Simulation summary

Formula	Symmetry	System	Theory	Cell volume per atom [Å³ per atom]
SrCdAsI	R-3m	-1% biaxial strain in the (0001) plane	PET-OMat-S+D3(BJ) (machine-learned potential)	31.5
AgAl2NiRu	I4mm	+1.5% (001) biaxial strain	r2SCAN	13.8